formula & system & functional & remark & result \\
\hline
gaseous In(OMe)3 & name: trimethoxoindium & G0W0@ωB97X-D3(BJ)//ωB97X-D3(BJ) & - & binding energy of the occupied level numbered 1 from the HOMO, degenerate sets counted once 10.3 eV \\
gaseous SeOF3 & name: trifluorooxoselenium & G0W0@ωB97X-D3(BJ)//ωB97X-D3(BJ) & not checked against measurements & binding energy of the occupied level numbered 1 from the HOMO, degenerate sets counted once 12.3 eV; binding energy of the occupied level numbered 2 from the HOMO, degenerate sets counted once 13.5 eV; binding energy of the occupied level numbered 3 from the HOMO, degenerate sets counted once 14.2 eV; binding energy of the occupied level numbered 4 from the HOMO, degenerate sets counted once 15.6 eV; binding energy of the occupied level numbered 5 from the HOMO, degenerate sets counted once 15.8 eV; binding energy of the occupied level numbered 6 from the HOMO, degenerate sets counted once 16.0 eV \\
gaseous ZnMe2(NMe3) & name: dimethyl(trimethylamine)zinc & G0W0@ωB97X-D3(BJ)//ωB97X-D3(BJ) & - & binding energy of the occupied level numbered 1 from the HOMO, degenerate sets counted once 8.7 eV \\
gaseous CoCp(C2Me2)(CO) & name: (2-butyne)(carbonyl)(cyclopentadienyl)cobalt & G0W0@ωB97X-D3(BJ)//ωB97X-D3(BJ) & not checked against measurements & binding energy of the occupied level numbered 1 from the HOMO, degenerate sets counted once 7.1 eV; binding energy of the occupied level numbered 2 from the HOMO, degenerate sets counted once 7.4 eV; binding energy of the occupied level numbered 3 from the HOMO, degenerate sets counted once 7.5 eV; binding energy of the occupied level numbered 4 from the HOMO, degenerate sets counted once 7.8 eV; binding energy of the occupied level numbered 5 from the HOMO, degenerate sets counted once 9.3 eV; binding energy of the occupied level numbered 6 from the HOMO, degenerate sets counted once 9.4 eV \\
gaseous Fe(OAc)3 & name: tris(acetato)iron & G0W0@ωB97X-D3(BJ)//ωB97X-D3(BJ) & not checked against measurements & binding energy of the occupied level numbered 1 from the HOMO, degenerate sets counted once 10.4 eV; binding energy of the occupied level numbered 2 from the HOMO, degenerate sets counted once 10.9 eV; binding energy of the occupied level numbered 3 from the HOMO, degenerate sets counted once 11.3 eV; binding energy of the occupied level numbered 4 from the HOMO, degenerate sets counted once 11.5 eV; binding energy of the occupied level numbered 5 from the HOMO, degenerate sets counted once 11.7 eV; binding energy of the occupied level numbered 6 from the HOMO, degenerate sets counted once 11.9 eV \\
gaseous CoBr(CO) & name: bromo(carbonyl)cobalt & G0W0@ωB97X-D3(BJ)//ωB97X-D3(BJ) & not checked against measurements & binding energy of the occupied level numbered 1 from the HOMO, degenerate sets counted once 9.1 eV; binding energy of the occupied level numbered 2 from the HOMO, degenerate sets counted once 9.6 eV; binding energy of the occupied level numbered 3 from the HOMO, degenerate sets counted once 9.6 eV; binding energy of the occupied level numbered 4 from the HOMO, degenerate sets counted once 10.3 eV; binding energy of the occupied level numbered 5 from the HOMO, degenerate sets counted once 10.5 eV; binding energy of the occupied level numbered 6 from the HOMO, degenerate sets counted once 11.0 eV \\
gaseous MoCp(CO)2 & name: dicarbonyl(cyclopentadienyl)molybdenum & G0W0@ωB97X-D3(BJ)//ωB97X-D3(BJ) & not checked against measurements & binding energy of the occupied level numbered 1 from the HOMO, degenerate sets counted once 7.1 eV; binding energy of the occupied level numbered 2 from the HOMO, degenerate sets counted once 7.4 eV; binding energy of the occupied level numbered 3 from the HOMO, degenerate sets counted once 7.7 eV; binding energy of the occupied level numbered 4 from the HOMO, degenerate sets counted once 9.8 eV; binding energy of the occupied level numbered 5 from the HOMO, degenerate sets counted once 13.1 eV; binding energy of the occupied level numbered 6 from the HOMO, degenerate sets counted once 13.5 eV \\
gaseous CoH(CO)4 & name: tetracarbonylhydridocobalt & G0W0@ωB97X-D3(BJ)//ωB97X-D3(BJ) & not checked against measurements & binding energy of the occupied level numbered 1 from the HOMO, degenerate sets counted once 8.6 eV; binding energy of the occupied level numbered 2 from the HOMO, degenerate sets counted once 10.0 eV; binding energy of the occupied level numbered 3 from the HOMO, degenerate sets counted once 11.5 eV; binding energy of the occupied level numbered 4 from the HOMO, degenerate sets counted once 15.2 eV; binding energy of the occupied level numbered 5 from the HOMO, degenerate sets counted once 15.2 eV; binding energy of the occupied level numbered 6 from the HOMO, degenerate sets counted once 16.1 eV \\
gaseous TiI3 & name: titanium triiodide & G0W0@ωB97X-D3(BJ)//ωB97X-D3(BJ) & not checked against measurements & binding energy of the occupied level numbered 1 from the HOMO, degenerate sets counted once 9.3 eV; binding energy of the occupied level numbered 2 from the HOMO, degenerate sets counted once 9.7 eV; binding energy of the occupied level numbered 3 from the HOMO, degenerate sets counted once 10.4 eV; binding energy of the occupied level numbered 4 from the HOMO, degenerate sets counted once 10.6 eV; binding energy of the occupied level numbered 5 from the HOMO, degenerate sets counted once 11.1 eV; binding energy of the occupied level numbered 6 from the HOMO, degenerate sets counted once 11.1 eV \\
gaseous SiMe(CF3) & name: methyl(trifluoromethyl)silicon & G0W0@ωB97X-D3(BJ)//ωB97X-D3(BJ) & - & binding energy of the occupied level numbered 1 from the HOMO, degenerate sets counted once 9.6 eV; binding energy of the occupied level numbered 2 from the HOMO, degenerate sets counted once 11.8 eV; binding energy of the occupied level numbered 3 from the HOMO, degenerate sets counted once 14.8 eV; binding energy of the occupied level numbered 4 from the HOMO, degenerate sets counted once 14.8 eV; binding energy of the occupied level numbered 5 from the HOMO, degenerate sets counted once 14.9 eV; binding energy of the occupied level numbered 6 from the HOMO, degenerate sets counted once 15.5 eV \\
gaseous Si2Br6 & name: hexabromodisilane & G0W0@ωB97X-D3(BJ)//ωB97X-D3(BJ) & - & binding energy of the occupied level numbered 1 from the HOMO, degenerate sets counted once 10.2 eV; binding energy of the occupied level numbered 2 from the HOMO, degenerate sets counted once 10.9 eV; binding energy of the occupied level numbered 3 from the HOMO, degenerate sets counted once 11.5 eV; binding energy of the occupied level numbered 4 from the HOMO, degenerate sets counted once 11.8 eV; binding energy of the occupied level numbered 5 from the HOMO, degenerate sets counted once 11.9 eV; binding energy of the occupied level numbered 6 from the HOMO, degenerate sets counted once 13.5 eV \\
gaseous N2F2 & name: difluorodiazene & G0W0@ωB97X-D3(BJ)//ωB97X-D3(BJ) & - & binding energy of the occupied level numbered 1 from the HOMO, degenerate sets counted once 13.9 eV; binding energy of the occupied level numbered 2 from the HOMO, degenerate sets counted once 14.4 eV; binding energy of the occupied level numbered 3 from the HOMO, degenerate sets counted once 16.7 eV; binding energy of the occupied level numbered 4 from the HOMO, degenerate sets counted once 17.2 eV; binding energy of the occupied level numbered 5 from the HOMO, degenerate sets counted once 19.2 eV; binding energy of the occupied level numbered 6 from the HOMO, degenerate sets counted once 19.3 eV \\
gaseous Rh(allyl) & name: (allyl)rhodium & G0W0@ωB97X-D3(BJ)//ωB97X-D3(BJ) & not checked against measurements & binding energy of the occupied level numbered 1 from the HOMO, degenerate sets counted once 6.8 eV; binding energy of the occupied level numbered 2 from the HOMO, degenerate sets counted once 7.2 eV; binding energy of the occupied level numbered 3 from the HOMO, degenerate sets counted once 7.6 eV; binding energy of the occupied level numbered 4 from the HOMO, degenerate sets counted once 8.1 eV; binding energy of the occupied level numbered 5 from the HOMO, degenerate sets counted once 9.7 eV; binding energy of the occupied level numbered 6 from the HOMO, degenerate sets counted once 10.8 eV \\
gaseous ReMe & name: methylrhenium & G0W0@ωB97X-D3(BJ)//ωB97X-D3(BJ) & not checked against measurements & binding energy of the occupied level numbered 1 from the HOMO, degenerate sets counted once 6.6 eV; binding energy of the occupied level numbered 2 from the HOMO, degenerate sets counted once 8.7 eV; binding energy of the occupied level numbered 3 from the HOMO, degenerate sets counted once 9.2 eV; binding energy of the occupied level numbered 4 from the HOMO, degenerate sets counted once 11.0 eV; binding energy of the occupied level numbered 5 from the HOMO, degenerate sets counted once 11.5 eV; binding energy of the occupied level numbered 6 from the HOMO, degenerate sets counted once 14.2 eV \\
gaseous NbBr5 & name: niobium pentabromide & G0W0@ωB97X-D3(BJ)//ωB97X-D3(BJ) & not checked against measurements & binding energy of the occupied level numbered 1 from the HOMO, degenerate sets counted once 10.1 eV; binding energy of the occupied level numbered 2 from the HOMO, degenerate sets counted once 10.5 eV; binding energy of the occupied level numbered 3 from the HOMO, degenerate sets counted once 11.1 eV; binding energy of the occupied level numbered 4 from the HOMO, degenerate sets counted once 12.0 eV; binding energy of the occupied level numbered 5 from the HOMO, degenerate sets counted once 12.8 eV; binding energy of the occupied level numbered 6 from the HOMO, degenerate sets counted once 13.0 eV \\